DFT results

We ran r²SCAN+rVV10 with HSE06 band edges on the CoSi<sub>2</sub>(111) (Fm-3m)/BN(110) (F-43m) contact (remark: this method failed a lab check: a barrier's change between two metals on one substrate) and found that its n-type SBH is 2.72 eV and its p-type SBH is 3.07 eV.